DFT results

In2GeSiO7 (Cm), +1.5% biaxial strain in the (100) plane, other dimensions held | MACE-MPA-0 (machine-learned potential) (remark: without LO-TO splitting) | ω_max(Γ) 988 cm-1
tetragonal Hf2SnSiO8 (No. 119), +4.5% biaxial strain in the (100) plane, other dimensions held | r2SCAN | E(ε) − E(0) 64.61 meV atom⁻¹ | average in-plane normal stress (+ tensile, − compressive) 17.10 GPa
CdZn5S3Se3 (Cm) | PW91 | directionally averaged hole effective mass (harmonic mean) 0.379 m0
tetragonal LaBiAl2O6 (No. 121), +3.6% biaxial strain in the (001) plane | r2SCAN | cell volume per atom 11.3 Å³/atom
LaCo2B2 (I4/mmm), +1.6% biaxial strain in the (001) plane, other dimensions held | r2SCAN | mean density of states in a window of roughly ±0.2 eV centred on E_F 0.414 states/eV per atom | E(ε) − E(0) 8.193 meV atom⁻¹ | average in-plane normal stress (+ tensile, − compressive) 6.069 GPa
trigonal Al2NCl (No. 156), at 8 GPa | rVV10 | cell volume per atom 15.6 Å³/atom
rock-salt LiCl | PBE+D3 | computed minimum direct energy gap 6.483 eV; vs experiment: band gap = 9.5 eV (rock-salt, approximate)
CdSnS2 (P4mm), at 1 GPa | revTPSS | computed band-gap energy 0.00 eV